compound	space group	theory	lowest zone-center optical phonon frequency (negative if imaginary) [cm^-1]
NaAuS	P63/mmc	PET-MAD-S 1.6 (machine-learned potential)	31.89
Li₃PSSe₃	Cm	PET-OMAD-S (machine-learned potential)	49.61
Mo₄RuNb₃	P4/mmm	DFT-PBEsol	67.98
PdZr₂Si₂	P4/mbm	SevenNet-l3i5 (machine-learned potential)	82.33
Al₂La₆O	Fm3̄m	DFT-r2SCAN	18.27
Ba₃SiBr₂	Immm	PET-MAD-S 1.6 (machine-learned potential)	47.99
Ga₄SnO₇	Pc	MACE-MPA-0+D3(BJ) (machine-learned potential)	48.25
Bi₃Cd₄Na	P4/mmm	MACE-MPA-0 (machine-learned potential)	14.58
GaCa₃	P4/mmm	DFT-HSE06	88.15
PbCo₂V	Fm3̄m	PET-OMat-S (machine-learned potential)	153.8
AlPSnS	P3m1	PET-OMAD-S+D3(BJ) (machine-learned potential)	64.86
SnZn₂SiP₄	I4̄	DFT-PBEsol	89.48
VWZr2C4	R-3m	MACE-MPA-0 (machine-learned potential)	72.68
Ga₄CdSb₄Se	R3m	PET-MAD-S 1.6 (machine-learned potential)	30.62
RaAs₂O₆	P3̄1m	PET-MAD-S 1.6 (machine-learned potential)	87.76
Ni4GeSi3	P4mm	DFT-r2SCAN	70.43